crystal; space group; case; theory; remark; result
rhombohedral BiSbTe3; R3m, rhombohedral; Ge-for-Sb substitution (GeSb), 1 in 7; PBE+D3(BJ); -; "lattice constant a 4.301 Å; lattice constant c 30.18 Å; mean distance from the doped site to its 6 nearest neighbours 3.062 Å; change in volume per atom -0.748 %"
CeNi2GaAs; I4mm; (100) surface, 6.1 Å film; r²SCAN; doubtful: it includes the strain energy of another functional's geometry; surface energy 1.52 J/m²